Computed values

1. wurtzite GaN, Li–S defect pair (Li(Ga)–S(N)), charge +1, spin 1, about Cs symmetry, nucleus: Ga with 3 N at 1.91 to 1.93 Å and 1 S at 2.29 Å, 4.87 Å from the atom with the most spin: DD-PBE0 on HSE06 geometries (remark: the isotropic part lacks core polarization) isotropic hyperfine parameter a(⁶⁹Ga) -5.54 MHz, anisotropic part (A∥ − a_iso)/2 of the ⁶⁹Ga hyperfine interaction 1.22 MHz